DFT results

ScAg3Hg2 (C2/m, #12) / DFT (r2SCAN) / formation energy -0.15 eV/atom
Zn2Pd2W3MoS16 (Cmm2, #35), neutral V_Mo / r2SCAN+rVV10 / M_tot(with vacancy) − M_tot(pristine) 0.00 Bohr magnetons
Sc4Hf4SnC6 (P2/m, #10) / DFT (r2SCAN) / B0 117 GPa
ZrNi8InGa6 (P4/mmm, #123) / r2SCAN+rVV10 / mean atomic volume 12.7 A^3/atom